| crystal | symmetry | case | method | remark | result |
|---|---|---|---|---|---|
| Si5O4N4 | Pca21 | interstitial He | r²SCAN | - | binding energy (BE) of one additional He atom -0.29 eV; ΔV on adding one He atom 2.3 Å3; change in total cell magnetisation on addition of one helium atom 0.00 μ_B |
| Lu6Os6Ga16Si | No. 225 | He_i | MS2 | in a cell of 29 atoms | binding energy (BE) of one additional He atom -0.69 eV; ΔV on adding one He atom 11.1 Å3 |
| Zr4Ta4N11 | No. 12 | He_i | r²SCAN | in a cell of 19 atoms | binding energy (BE) of one additional He atom -0.13 eV; ΔV on adding one He atom 0.4 Å3 |
| PdAl2 | No. 225 | He_i | r²SCAN | in a cell of 12 atoms | binding energy (BE) of one additional He atom -1.34 eV; ΔV on adding one He atom 4.1 Å3 |
| sodium tetratitanate | No. 11 | He_i | r²SCAN | - | binding energy (BE) of one additional He atom -0.19 eV; ΔV on adding one He atom 2.5 Å3; change in total cell magnetisation on addition of one helium atom 0.00 μ_B |
| Y5Sc2S8 | No. 71 | He_i | r²SCAN | - | binding energy (BE) of one additional He atom -0.27 eV; ΔV on adding one He atom 2.2 Å3; change in total cell magnetisation on addition of one helium atom 0.00 μ_B |
| Rh4GeAs3 | No. 6 | He_i | r²SCAN | in a cell of 16 atoms | binding energy (BE) of one additional He atom -2.59 eV; ΔV on adding one He atom 6.1 Å3 |
| Sc10Pt9 | I4/m | interstitial He | r²SCAN | - | binding energy (BE) of one additional He atom -1.30 eV; ΔV on adding one He atom 3.7 Å3; change in total cell magnetisation on addition of one helium atom 0.00 μ_B |